Computed values

Calculations on the band of the O-H stretch of hydrogen-bonded OH bonded to Si (one mode per cell) at the reacting site after the step O-SiMe3* + HfCl4 → O-HfCl3* + SiMe3Cl (earlier: SiMe3(NMe2) binds at O-H and loses NMe2 as HNMe2) on α-cristobalite SiO2(101) with 4.9 single silanols per nm² (1.6 nm² cell) with r2SCAN+rVV10 (remark: the product may have lower forms) yield a mean internuclear distance r of the bonds taking part in the stretch of 0.969 Å, a longitudinal Cartesian force constant between the bonded atoms of 45.3 eV/Å² and a d(H···Cl) of 2.26 Å.